Q: What does HSE06 give for a Zn atom occupying an Al lattice site (Zn$_{\mathrm{Al}}$) (site 1 of 4) in Al$_7$PSb$_6$ (I$\bar{4}$m2) (on 1 of 14 sublattice sites) (remark: doubtful)?
A: The net spin magnetisation per cell is 0.000 μB and the largest single-site spin moment (m$_{max}$) is 0.000 μB.

Q: What does GAM give for neutral La on the Ir site (La$_{\mathrm{Ir}}$) in IrLaSr (P3m1) (27 atoms/cell)?
A: The density of states N(E) averaged over approximately E$_F$ ± 0.4 eV is 0.895 states/eV per atom.

Task: estimate the HSEsol+SOC result for a (100) slab of BiO$_3$Sc (P2$_1$/c) (t$_{film}$ = 13.0 Å).
Answer: ionization energy 6.57 eV

Q: What does r²SCAN+D3(BJ) give for a vanadium atom occupying a Mo lattice site in MoO$_2$Rb$_2$S$_2$ (C2/c) (on 1 of 4 sublattice sites)?
A: The substitutional energy is 0.17 eV.

Q: What does r²SCAN+D4 give for an As atom occupying a Te lattice site (As$_{\mathrm{Te}}$) in Mg$_2$SiTe$_4$ (I$\bar{4}$2m) (on 1 of 20 sublattice sites)?
A: The net spin magnetisation per cell is 1 μB and the largest single-site spin moment (m$_{max}$) is 0.292 μB.

Q: What does r²SCAN+rVV10 give for an atomically thin sheet of HfTe$_6$TiZr (Cm) (2 layers thick)?
A: The density of states N(E) averaged over approximately E$_F$ ± 0.2 eV is 0.277 states/eV per atom.

Task: estimate the HSE06 result for a Li atom occupying a Cd lattice site (Li$_{\mathrm{Cd}}$) in CdMg$_2$O$_5$Zn$_2$ (I$\bar{4}$m2) (on 1 of 5 sublattice sites).
Answer: theoretical widest gap in the density of states around E$_F$ 2.867 eV, theoretical E$_{LUMO}$ − E$_{HOMO}$ 0.000 eV and largest single-site spin moment (m$_{max}$) 0.115 μB

Task: estimate the rVV10 result for a sheet of Hf2TiSe4Te2 (Cm) (2 layers).
Answer: cleavage energy 0.41 J/m2